With rev-vdW-DF2, we obtain for CH<sub>3</sub>CHCHC(CH<sub>3</sub>)O adspecies on the Si termination of CoSi<sub>2</sub>(111) (remark: this method missed its lab check on binding energies) a harmonic free energy of adsorption at 10 Pa (200 °C) of -0.15 eV, a harmonic free energy of adsorption at 10 Pa (300 °C) of 0.16 eV and a harmonic free energy of adsorption at 10 Pa (400 °C) of 0.46 eV.
Calculations on the reaction Si-O + H2O → Si-OH + H-O of one molecule with one Si-O bond in amorphous-phase MgSiO<sub>3</sub> (one site chosen for a low-lying TS, bond length 1.6 Å, attacked Si neighbors: 4 O, leaving O neighbors: 1 Si + 3 Mg, angles to the bond: 116°, 118°, 139°) with r2SCAN+rVV10 (remark: a learned potential made the glass; other bonds change too; rough, as the saddle's unstable mode wasn't resolved; the attacked bond doesn't fully break; counted from a lower form of the glass) yield a zero-point correction to the transition-state energy (relative to the free gas and the empty glass) of 0.08 eV.
With transition-state theory on HSE06-D3(BJ) on r2SCAN+rVV10 geometries, we obtain for one Cl atom on free-standing pristine monolayer h-BN (remark: not checked against measurements; bonds of the sheet break open; the atom probably desorbs more easily than it passes; rough, by a factor of ten or more; no tunnelling) a log10 of the rate of crossing the barrier through the sheet in s⁻¹ (from where it lands, 25 °C) of -152.8 and a log10 of the rate of crossing the barrier through the sheet in s⁻¹ (from where it lands, 400 °C) of -61.5.
Calculations on one Cl2 molecule in amorphous-phase SiO<sub>2</sub> (passing through a ring of 7 Si and 7 O at one periodic cell's bottleneck, centred 2.2 Å from the nearest atom of the undisturbed structure, closest contact 2.79 Å between Cl of the gas and O of the glass) with PBE0-D3(BJ) on r2SCAN+rVV10 geometries (remark: not checked against measurements; a learned potential made the glass) yield a barrier to permeation (highest point of the easiest path through the glass, relative to the free gas) of 1.56 eV and a barrier to diffusion (highest point of the easiest path through the glass, relative to the lowest site) of 1.81 eV.
Calculations on an interstitial hydrogen atom (H<sub>i</sub>) in zinc-blende indium(III) antimonide with HSE (remark: this method missed its lab check) yield a highest stable charge of 1 e and a lowest stable charge of 0.00 e.
With r²SCAN, we obtain for an O atom (bonded to 2 In and 1 Zn; to 3 In and 1 Zn without the defect; 2.47 Å from the defect) at an O vacancy holding two H (charge +2; as one H on metal and a hydroxyl; the missing O was bonded to 2 In and 2 Zn; nearest metals In at 2.0 Å, In at 2.2 Å, Zn at 2.2 Å, Zn at 2.3 Å and Ga at 3.4 Å) in amorphous InGaZnO<sub>4</sub> with a low mass density of 5.24 g cm⁻³ (remark: not checked against measurements; a learned potential made the glass; without the cell's charged background, about 0.2 eV higher per unit of positive charge; with the core hole its sign may differ) an initial-state O 1s binding-energy shift (relative to its element's mean in the defect-free film) of 0.30 eV and an initial-state O 1s binding-energy shift (relative to the same atom without the defect) of 0.46 eV.
Calculations on the reaction BBB* → B2* + B* on Mo(321) with RPBE//rev-vdW-DF2 (remark: not checked against measurements) yield a reaction energy (each species adsorbed separately) of 0.56 eV.
Calculations on the gas-phase reaction ZrCl3(OMe) → ZrCl2(OMe) + Cl with CCSD(T)//PBE0-D3(BJ) (remark: not checked against measurements) yield a bond dissociation enthalpy at 298 K of 479.5 kJ/mol.
With HSE06 (relaxed in HSE06) + transition-state theory with r2SCAN prefactors, we obtain for H_i in a-Ga-Zn-O (Ga:Zn = 1:2) (156-atom model no. 4) (remark: a learned potential made the glass; the activation energy is too high, to judge by measurements) a log10 of the defect's diffusivity in cm²/s (charge +1, at 100 °C) of -18.9, a log10 of the defect's diffusivity in cm²/s (charge +1, at 200 °C) of -15.2, a log10 of the defect's diffusivity in cm²/s (charge +1, at 300 °C) of -12.8 and a log10 of the defect's diffusivity in cm²/s (charge +1, at 400 °C) of -11.1.
With dielectric-dependent range-separated hybrid r2SCAN, we obtain for Ru on Mo's site in free-standing monolayer 2H-MoTe2 (remark: such values missed their lab check) a transition level above valence band (+1/0) of 0.75 eV, a transition level below conduction band (+1/0) of 1.15 eV, a transition level relative to the vacuum level (+1/0) of -4.65 eV, a transition level above valence band (0/-1) of 1.43 eV, a transition level below conduction band (0/-1) of 0.47 eV and a transition level relative to the vacuum level (0/-1) of -3.97 eV.
Calculations on the reaction Hf* + 4 F* + SiI4(g) → HfF3I(g) + SiFI3(g) at the added Hf atom (originally bonded to 6 F) on HfF4(100) with one added HfF4 unit (1.52 nm² cell) with rev-vdW-DF2//r2SCAN+rVV10 (remark: r2SCAN+rVV10 missed its lab check on which materials etch) yield an overall reaction energy per atom removed of 1.25 eV.
With PBEsol at r2SCAN's lattice, we obtain for Al on Si's site next to C on Si's site in 4H-SiC (space group P63mc) (4H polytype, charge -1, C1 symmetry, local vibrational mode: the 3rd highest of 3, mostly of atoms other than the defect's C, in a phonon gap) (remark: its lab check passed, but had no case like this) a harmonic wavenumber of 685 cm-1.